1. the reaction IrCp(CO)2(g) + 5 (CH3)2NNH2(g) → Ir(s) + 5 CH3NCH2(g) + 5 HCN(g) + 2 CO(g) + 15/2 H2(g): RPBE//rev-vdW-DF2 (remark: this method missed its lab check, putting depositions too far uphill) reaction energy (electronic) 7.77 eV, Gibbs free energy of reaction at 200 °C and 1 bar partial pressure of each gas -3.98 eV, Gibbs free energy of reaction at 300 °C and 1 bar partial pressure of each gas -5.94 eV, Gibbs free energy of reaction at 400 °C and 1 bar partial pressure of each gas -7.93 eV
2. the reaction Ru(cymene)(chd)(g) + 32 O3(g) → Ru(s) + 16 CO2(g) + 11 H2(g) + 32 O2(g), chd: 1,3-cyclohexadiene, cymene: p-cymene: optB88-vdW//rev-vdW-DF2 (remark: this method missed its lab check, putting depositions too far uphill) reaction energy (electronic) -105.84 eV, Gibbs free energy of reaction at 200 °C and 1 bar partial pressure of each gas -124.23 eV, Gibbs free energy of reaction at 300 °C and 1 bar partial pressure of each gas -127.77 eV, Gibbs free energy of reaction at 400 °C and 1 bar partial pressure of each gas -131.26 eV
3. reaction MoOF4(g) + 5/2 SiH(CH3)3(g) → Mo(s) + 2 SiF(CH3)3(g) + 1/2 SiF4(g) + CO(g) + 5/2 H2(g) + 1/2 CH4(g): rev-vdW-DF2 (remark: this method missed its lab check, putting depositions too far uphill) reaction energy (electronic) -1.69 eV, Gibbs free energy of reaction at 200 °C and 1 bar partial pressure of each gas -3.69 eV, Gibbs free energy of reaction at 300 °C and 1 bar partial pressure of each gas -4.04 eV, Gibbs free energy of reaction at 400 °C and 1 bar partial pressure of each gas -4.39 eV
4. the reaction Ni(PF3)4(g) + 2/3 Si3H8(g) → NiSi2(s) + 4 PF3(g) + 8/3 H2(g): optB88-vdW//rev-vdW-DF2 (remark: this method missed its lab check, putting depositions too far uphill) reaction energy (electronic) 0.65 eV, Gibbs free energy of reaction at 200 °C and 1 bar partial pressure of each gas -2.83 eV, Gibbs free energy of reaction at 300 °C and 1 bar partial pressure of each gas -3.48 eV, Gibbs free energy of reaction at 400 °C and 1 bar partial pressure of each gas -4.12 eV
5. reaction 1/2 [RhCl(PF3)2]2(g) + 1/2 H2O(g) → Rh(s) + 2 PF3(g) + 1/4 O2(g) + HCl(g): RPBE//rev-vdW-DF2 (remark: this method missed its lab check, putting depositions too far uphill) reaction energy (electronic) 2.09 eV, Gibbs free energy of reaction at 200 °C and 1 bar partial pressure of each gas 0.19 eV, Gibbs free energy of reaction at 300 °C and 1 bar partial pressure of each gas -0.15 eV, Gibbs free energy of reaction at 400 °C and 1 bar partial pressure of each gas -0.49 eV
6. reaction RhH(PF3)4(g) + Al(C2H5)3(g) → RhAl(s) + 4 PF3(g) + 3 C2H4(g) + 2 H2(g): optB88-vdW//rev-vdW-DF2 (remark: this method missed its lab check, putting depositions too far uphill) reaction energy (electronic) 2.44 eV, Gibbs free energy of reaction at 200 °C and 1 bar partial pressure of each gas -2.88 eV, Gibbs free energy of reaction at 300 °C and 1 bar partial pressure of each gas -3.85 eV, Gibbs free energy of reaction at 400 °C and 1 bar partial pressure of each gas -4.80 eV
7. reaction Co(CO)3(NO)(g) + 9/2 SiH2I2(g) → CoSi2(s) + 5/2 SiI2(g) + 3 CO(g) + NH3(g) + H2O(g) + 4 HI(g): optB88-vdW//rev-vdW-DF2 (remark: this method missed its lab check, putting depositions too far uphill) reaction energy (electronic) 4.03 eV, Gibbs free energy of reaction at 200 °C and 1 bar partial pressure of each gas 0.15 eV, Gibbs free energy of reaction at 300 °C and 1 bar partial pressure of each gas -0.65 eV, Gibbs free energy of reaction at 400 °C and 1 bar partial pressure of each gas -1.44 eV
8. reaction Cu(acac)2(g) + 28/9 Al(CH3)3(g) → CuAl2(s) + 10/9 Al(acac)(CH3)2(g) + 8/9 CH2CCHCCH(g) + 16/9 CO(g) + 4/3 H2(g) + 16/3 CH4(g), acac: acetylacetonate: rev-vdW-DF2 (remark: this method missed its lab check, putting depositions too far uphill) reaction energy (electronic) -0.20 eV, Gibbs free energy of reaction at 200 °C and 1 bar partial pressure of each gas -4.09 eV, Gibbs free energy of reaction at 300 °C and 1 bar partial pressure of each gas -4.80 eV, Gibbs free energy of reaction at 400 °C and 1 bar partial pressure of each gas -5.50 eV
9. reaction Ti(N(CH3)2)2Cl2(g) + 7 AlH3(N(CH3)3)(g) → Al3Ti(s) + 2 AlH2(N(CH3)2)(g) + 2 AlH2Cl(g) + 7 N(CH3)3(g) + 13/2 H2(g): optB88-vdW//rev-vdW-DF2 (remark: this method missed its lab check, putting depositions too far uphill) reaction energy (electronic) 3.75 eV, Gibbs free energy of reaction at 200 °C and 1 bar partial pressure of each gas -2.57 eV, Gibbs free energy of reaction at 300 °C and 1 bar partial pressure of each gas -3.77 eV, Gibbs free energy of reaction at 400 °C and 1 bar partial pressure of each gas -4.96 eV
10. reaction Ti(C6H6)2(g) + Al(CH3)3(g) + 39/2 H2(g) → TiAl(s) + 15 CH4(g): RPBE//rev-vdW-DF2 (remark: this method missed its lab check, putting depositions too far uphill) reaction energy (electronic) -17.35 eV, Gibbs free energy of reaction at 200 °C and 1 bar partial pressure of each gas -11.04 eV, Gibbs free energy of reaction at 300 °C and 1 bar partial pressure of each gas -10.35 eV, Gibbs free energy of reaction at 400 °C and 1 bar partial pressure of each gas -9.59 eV
11. reaction TaCp(CO)4(g) + 3 AlH3(N(CH3)3)(g) → Al3Ta(s) + CpH(g) + 3 N(CH3)3(g) + 4 CO(g) + 4 H2(g): rev-vdW-DF2 (remark: this method missed its lab check, putting depositions too far uphill) reaction energy (electronic) 2.83 eV, Gibbs free energy of reaction at 200 °C and 1 bar partial pressure of each gas -2.46 eV, Gibbs free energy of reaction at 300 °C and 1 bar partial pressure of each gas -3.49 eV, Gibbs free energy of reaction at 400 °C and 1 bar partial pressure of each gas -4.51 eV
12. reaction Ir(EtCp)(cod)(g) + Al(CH3CH(CH2)CH3)3(g) → IrAl(s) + cyclo[C(CCH2)CHCHCHCH](g) + 1/2 CH2CHCCH(g) + 6 CH3CCH(g) + 8 H2(g), cod: 1,5-cyclooctadiene: RPBE//rev-vdW-DF2 (remark: this method missed its lab check, putting depositions too far uphill) reaction energy (electronic) 15.03 eV, Gibbs free energy of reaction at 200 °C and 1 bar partial pressure of each gas 2.82 eV, Gibbs free energy of reaction at 300 °C and 1 bar partial pressure of each gas 0.75 eV, Gibbs free energy of reaction at 400 °C and 1 bar partial pressure of each gas -1.34 eV